a free-standing (100) film of 6 cation layers cut from polar orthorhombic (Pca21) Hf0.5Zr0.5O2, polar axis c, Hf and Zr in alternate planes, with 1 × (O added as a peroxide) on each face per 26 Å² cell by r2SCAN+rVV10 (remark: not checked against measurements) -> bulk-normalized polar displacement at the slab center (component along the bulk polarization) 85 %, magnitude of the in-plane cation–anion polar displacement at the film center 0.246 angstrom, polar displacement of cations relative to anions at the film center, toward the positive surface 0.006 angstrom
freestanding HfO2 membrane with (101) faces and 12 cation layers, derived from the polar oIII polymorph (Pca2_1), polar axis c, with 1 × (OH⁻ added on the positive face and H⁺ added on the negative face) per 36 Å² cell by r2SCAN+rVV10 (remark: not checked against measurements) -> bulk-normalized polar displacement at the slab center (component along the bulk polarization) 106 %, magnitude of the in-plane cation–anion polar displacement at the film center 0.207 angstrom, polar displacement of cations relative to anions at the film center, toward the positive surface 0.223 angstrom
freestanding ZrO2 membrane with (110) faces and 10 cation layers, derived from the polar oIII polymorph (Pca2_1), polar axis c, bare by r2SCAN+rVV10 (remark: not checked against measurements) -> bulk-normalized polar displacement at the slab center (component along the bulk polarization) 99 %, magnitude of the in-plane cation–anion polar displacement at the film center 0.287 angstrom, magnitude of the cation off-centring relative to the anions, perpendicular to the surface, at the centre of the film 0.000 angstrom